Computed values

## CaPd12 (P6/mmm), Ni substituting for Pd (10-fold site), 1 in 36
HISS results
remark: doubtful
net spin magnetic moment per cell: 12.51 Bohr magnetons

## BaCaGeS4 (P2_1/m, no. 11), Br on the S site (BrS) (site 1 of 3), 1 in 16
DFT-LDA results
net spin magnetic moment per cell: 1 Bohr magnetons
largest local magnetic moment (spin contribution): 0.231 Bohr magnetons

## KNbP2O8 (C2/c, no. 15), Ge on the P site (GeP), 1 in 8
r2SCAN+D3(BJ) results
net spin magnetic moment per cell: 1 Bohr magnetons
largest local magnetic moment (spin contribution): 0.663 Bohr magnetons

## Ag3PSe4 (Pmn21), Ru substituting for P, 1 in 4
r²SCAN results
net spin magnetic moment per cell: 1 Bohr magnetons
largest local magnetic moment (spin contribution): 0.417 Bohr magnetons

## Mg3BN3 (P63/mmc), Mn substituting for Mg (3-fold site), 1 in 24
r2SCAN+rVV10 results
net spin magnetic moment per cell: 5 Bohr magnetons
largest local magnetic moment (spin contribution): 4.023 Bohr magnetons

## MgCd2Hg2Te5 (Cm, no. 8), vanadium on the Cd site (site 2 of 2), 1 in 6
r²SCAN results
net spin magnetic moment per cell: 3 Bohr magnetons
largest local magnetic moment (spin contribution): 2.642 Bohr magnetons

## MgCdZnSe3 (P3m1), P substituting for Se (next to 1 Cd and 3 Mg), 1 in 12
GGA-PBEsol results
remark: doubtful: the moment doesn't fit the electron count, so bands are partly filled on this k-mesh
net spin magnetic moment per cell: 0.591 Bohr magnetons
largest local magnetic moment (spin contribution): 0.203 Bohr magnetons

## indium orthoniobate (InNbO4) (P2/c, no. 13), Na on the In site (NaIn), 1 in 4
r2SCAN+rVV10 results
net spin magnetic moment per cell: 2 Bohr magnetons
largest local magnetic moment (spin contribution): 0.420 Bohr magnetons

## InGa3Al3N7 (R3m, no. 160), neutral Ga vacancy (VGa) (site 1 of 3), 42-atom cell
r²SCAN results
net spin magnetic moment per cell: 3 Bohr magnetons
largest local magnetic moment (spin contribution): 0.607 Bohr magnetons

## ordered Sc0.625In0.375N (P4mm, no. 99), Pb on the In site (PbIn) (site 2 of 3), 8.33% Pb
r²SCAN results
remark: doubtful
net spin magnetic moment per cell: 0.474 Bohr magnetons
largest local magnetic moment (spin contribution): 0.078 Bohr magnetons

## Sr3GeO5 (I4/mcm, no. 140), B on the Ge site (BGe), 1 in 4
r²SCAN results
net spin magnetic moment per cell: 1 Bohr magnetons
largest local magnetic moment (spin contribution): 0.162 Bohr magnetons

## wurtz-stannite MgCu2SiS4, Sb on the Si site (SbSi), 1 in 4
PBEsol+D3(BJ) results
remark: doubtful: the moment doesn't fit the electron count, so bands are partly filled on this k-mesh
net spin magnetic moment per cell: 0.892 Bohr magnetons
largest local magnetic moment (spin contribution): 0.121 Bohr magnetons